Simulation summary

RbZnSO4Cl (P21/c, No. 14) | r²SCAN | first-order pressure coefficient of the electronic gap 83.5 meV/GPa | calculated ∂Eg/∂(ln V) -1.53 eV | calculated derivative of the smallest direct gap with respect to ln V -1.93 eV | K 18.4 GPa
Sn2FeBaF8 (P-1, No. 2) | r2SCAN+U | first-order pressure coefficient of the electronic gap -46.1 meV/GPa | calculated ∂Eg/∂(ln V) 1.96 eV | calculated derivative of the smallest direct gap with respect to ln V 1.68 eV | d ln M/d ln V 0.00 | K 42.5 GPa
AlInZn3O6 (R3m, No. 160) | r²SCAN | first-order pressure coefficient of the electronic gap 16.0 meV/GPa | calculated ∂Eg/∂(ln V) -2.74 eV | calculated derivative of the smallest direct gap with respect to ln V -2.74 eV | K 171 GPa
Ba2ScMoO6 (I4/mmm) | r2SCAN+U | first-order pressure coefficient of the electronic gap -12.0 meV/GPa | calculated ∂Eg/∂(ln V) 1.91 eV | calculated derivative of the smallest direct gap with respect to ln V 1.91 eV | d ln M/d ln V 0.45 | K 159 GPa
Ta4BaO11 (R32, No. 155) | r²SCAN | first-order pressure coefficient of the electronic gap 17.1 meV/GPa | calculated ∂Eg/∂(ln V) -3.22 eV | calculated derivative of the smallest direct gap with respect to ln V -3.95 eV | K 189 GPa
C10H12CuN8S2 (P21/c, No. 14) | r2SCAN+rVV10 | first-order pressure coefficient of the electronic gap 12.8 meV/GPa | calculated ∂Eg/∂(ln V) -0.19 eV | calculated derivative of the smallest direct gap with respect to ln V -0.11 eV | K 14.7 GPa
Ti4SrO8 (C2/m, No. 12) | r2SCAN+U | first-order pressure coefficient of the electronic gap -13.7 meV/GPa | calculated ∂Eg/∂(ln V) 1.11 eV | d ln M/d ln V 0.41 | K 81.0 GPa
C8H9N3O2 (P-1, No. 2) | r2SCAN+rVV10 | first-order pressure coefficient of the electronic gap -43.3 meV/GPa | calculated ∂Eg/∂(ln V) 0.58 eV | calculated derivative of the smallest direct gap with respect to ln V 0.78 eV | K 13.3 GPa
MoHfCa2O6 (P21/c, No. 14) | r2SCAN+U | first-order pressure coefficient of the electronic gap 0.1 meV/GPa | calculated ∂Eg/∂(ln V) -0.01 eV | calculated derivative of the smallest direct gap with respect to ln V -0.05 eV | d ln M/d ln V 0.19 | K 174 GPa
Co2BaS3 (Cmcm, No. 63) | r²SCAN | first-order pressure coefficient of the electronic gap -97.9 meV/GPa | calculated ∂Eg/∂(ln V) 3.35 eV | calculated derivative of the smallest direct gap with respect to ln V 3.95 eV | d ln M/d ln V 0.49 | K 34.2 GPa
Bi2Ba5O2 (C2/m, No. 12) | r2SCAN+rVV10 | first-order pressure coefficient of the electronic gap -3.3 meV/GPa | calculated ∂Eg/∂(ln V) 0.10 eV | calculated derivative of the smallest direct gap with respect to ln V -0.63 eV | K 29.5 GPa
C2H4N12 (P21/c) | r2SCAN+rVV10 | first-order pressure coefficient of the electronic gap -111 meV/GPa | calculated ∂Eg/∂(ln V) 1.61 eV | K 14.5 GPa
C4H14Br4N2Sn (P21/c, No. 14) | r2SCAN+rVV10 | first-order pressure coefficient of the electronic gap 59.2 meV/GPa | calculated ∂Eg/∂(ln V) -0.68 eV | calculated derivative of the smallest direct gap with respect to ln V -1.10 eV | K 11.6 GPa
scheelite-type thulium vanadate | r²SCAN (remark: 4f levels left out) | first-order pressure coefficient of the electronic gap 4.0 meV/GPa | calculated ∂Eg/∂(ln V) -0.67 eV | calculated derivative of the smallest direct gap with respect to ln V -0.67 eV | K 167 GPa
Sr2ZnBiN (P21/m) | r2SCAN+rVV10 | first-order pressure coefficient of the electronic gap -20.1 meV/GPa | calculated ∂Eg/∂(ln V) 0.94 eV | calculated derivative of the smallest direct gap with respect to ln V -4.29 eV | K 47.0 GPa
CaAg(SeO3)2 (C2/c) | r²SCAN | first-order pressure coefficient of the electronic gap -1.4 meV/GPa | calculated ∂Eg/∂(ln V) 0.05 eV | calculated derivative of the smallest direct gap with respect to ln V -0.07 eV | d ln M/d ln V 0.04 | K 37.6 GPa